Computed values

We ran PBE+D3(BJ) on a sheet of HfNbS4 (space group P2/m) (2 layers) (remark: doubtful) and found that its mean density of states in a window of roughly ±0.2 eV centred on E$_{F}$ is 0.407 states/eV per atom.
We ran rev-vdW-DF2 on Pt2Mo-type Ni$_{2}$V(1 0 0) surface (space group Immm, no. 71) (5.0 Å film) and found that its mean density of states in a window of roughly ±0.2 eV centred on E$_{F}$ is 1.498 states/eV per atom.
When fluorite-type nickel disilicide(1 1 0) surface (5.7 Å film) is calculated with PBEsol, the mean density of states in a window of roughly ±0.2 eV centred on E$_{F}$ is 0.472 states/eV per atom.
When hcp hafnium metal is calculated with r²SCAN, the mean density of states in a window of roughly ±0.2 eV centred on E$_{F}$ is 0.669 states/eV per atom.
We ran vdW-DF-cx on rhombohedral ordered Ta$_{0.25}$Nb$_{0.75}$C(11$\bar{2}$0) surface (space group R$\bar{3}$m, no. 166) (7.9 Å film) and found that its mean density of states in a window of roughly ±0.2 eV centred on E$_{F}$ is 0.519 states/eV per atom.
When orthorhombic SnCuInAg (space group Pmn2$_{1}$, no. 31) is calculated with r2SCAN+rVV10, the mean density of states in a window of roughly ±0.2 eV centred on E$_{F}$ is 0.337 states/eV per atom.
When monoclinic Ni$_{2}$BaAs$_{2}$ (space group C2/m, no. 12) is calculated with PBEsol, the mean density of states in a window of roughly ±0.2 eV centred on E$_{F}$ is 0.728 states/eV per atom.
When a nanosheet of monoclinic SnZrSe$_{2}$Te$_{2}$ (space group P2/m, no. 10) (1 layer) is calculated with LDA (remark: doubtful), the mean density of states in a window of roughly ±0.2 eV centred on E$_{F}$ is 0.287 states/eV per atom.